{"compound": "gaseous WF2Cl2", "system": "name: dichlorodifluorotungsten", "method": "G0W0@ωB97X-D3(BJ)//ωB97X-D3(BJ)", "remark": "not checked against measurements", "binding energy of occupied level 13 (counted from the highest, with levels of like energy grouped) [eV]": 17.0, "binding energy of occupied level 14 (counted from the highest, with levels of like energy grouped) [eV]": 25.2, "binding energy of occupied level 15 (counted from the highest, with levels of like energy grouped) [eV]": 36.7}
{"compound": "a single Hf adatom on bare GaN(10-10)", "method": "PBEsol", "remark": "the same calculation in r2SCAN+rVV10 missed its lab check on metal adatoms; the adatom is metastable, as it's lower once it enters or rearranges the surface", "adsorption energy from the free atom (negative if bound) [eV]": -6.174}